{"formula": "bare anatase TiO2(101)", "case": "C atom (in C2H6N; bonded to 3 H and N; one of 2 alike) of the adsorbed product of the step Ta(NMe2)5 → Ta(NMe2)4* + NMe2*, coverage 0.86 per nm²", "xc": "r2SCAN+rVV10", "remark": "the product may have lower forms", "minimum C–H bond length [Å]": 1.08, "longest C–H bond length [Å]": 1.10, "carbon–nitrogen bond length [Å]": 1.45, "vertical offset Δz from the highest non-H atom of the pre-adsorption surface [Å]": 2.1}
{"formula": "surface-hydroxylated m-ZrO₂(1̄11) (4.5 OH_br/nm²)", "case": "C atom (bonded to 3 H and N; C-N 1.46 Å; one of 7 alike) of intact adsorbed Zr(NMe2)4, surface coverage 0.75 nm⁻²", "xc": "r2SCAN+rVV10", "remark": "a bond of the surface opens", "minimum C–H bond length [Å]": 1.09, "longest C–H bond length [Å]": 1.10, "vertical offset Δz from the highest non-H atom of the pre-adsorption surface [Å]": 1.6}
{"formula": "(2×1)-reconstructed Si₀.₅Ge₀.₅(100) with each dimer atom capped by a single Cl", "case": "C atom (in C2H6Al; bonded to 3 H and Al; one of 2 alike) of reacted AlMe3 (split into C2H6AlCl (with Cl from the slab, on Cl) and CH3 (on Si)), surface coverage 0.82 nm⁻²", "xc": "r2SCAN+rVV10", "remark": "one random arrangement of the alloy; other products may be lower", "minimum C–H bond length [Å]": 1.09, "longest C–H bond length [Å]": 1.10, "carbon–aluminum bond length [Å]": 1.94, "vertical offset Δz from the highest non-H atom of the pre-adsorption surface [Å]": 2.0}
{"formula": "pristine (010) facet of Pnma NiSi (smallest lattice constant b)", "case": "C atom (bonded to 3 H and N; one of 4 alike) of intact adsorbed Hf(NEtMe)4, surface coverage 0.44 nm⁻²", "xc": "r2SCAN+rVV10", "remark": "the thin slab distorts; the surface is metastable, as it has a lower form", "minimum C–H bond length [Å]": 1.08, "longest C–H bond length [Å]": 1.10, "carbon–nitrogen bond length [Å]": 1.46, "vertical offset Δz from the highest non-H atom of the pre-adsorption surface [Å]": 4.9}
{"formula": "pristine (0001) facet of hexagonal-phase La₂O₃", "case": "C atom (in C3H9Si; bonded to 3 H and Si; one of 3 alike) of reacted SiMe3Cl (split into C3H9Si (on O) and Cl (on La)), surface coverage 0.83 nm⁻²", "xc": "r2SCAN+rVV10", "remark": "other products may be lower", "minimum C–H bond length [Å]": 1.09, "longest C–H bond length [Å]": 1.10, "carbon–silicon bond length [Å]": 1.87, "vertical offset Δz from the highest non-H atom of the pre-adsorption surface [Å]": 2.7}
{"formula": "GaN(10-10), with one F on each top Ga and one H on each top N", "case": "C atom (in C8H25HfN4; bonded to 3 H and N; one of 8 alike) of reacted Hf(NMe2)4 (turned into C8H25HfN4 (with H from the slab, on F)), surface coverage 1.01 nm⁻²", "xc": "r2SCAN+rVV10", "remark": "other products may be lower", "minimum C–H bond length [Å]": 1.09, "longest C–H bond length [Å]": 1.10, "carbon–nitrogen bond length [Å]": 1.45, "vertical offset Δz from the highest non-H atom of the pre-adsorption surface [Å]": 2.9}
{"formula": "α-cristobalite SiO2(101) with 4.9 NH2 per nm²", "case": "C atom (in C6H18N3Sn; bonded to 3 H and N; one of 6 alike) of the adsorbed product of the step N-H* + Sn(NMe2)4 → N-Sn(NMe2)3* + HNMe2, coverage 0.61 per nm²", "xc": "r2SCAN+rVV10", "remark": "one of several forms of this termination; the surface is metastable, as it has a lower form; the product may have lower forms", "minimum C–H bond length [Å]": 1.09, "longest C–H bond length [Å]": 1.11, "carbon–nitrogen bond length [Å]": 1.45, "vertical offset Δz from the highest non-H atom of the pre-adsorption surface [Å]": 3.6}
{"formula": "clean β-Si₃N₄(0001) surface", "case": "C atom (bonded to 3 H and N; C-N 1.49 Å; one of 7 alike) of intact adsorbed Sn(NMe2)4, surface coverage 0.67 nm⁻²", "xc": "r2SCAN+rVV10", "remark": "the surface is metastable, as it has a lower form", "minimum C–H bond length [Å]": 1.08, "longest C–H bond length [Å]": 1.09, "vertical offset Δz from the highest non-H atom of the pre-adsorption surface [Å]": 2.4}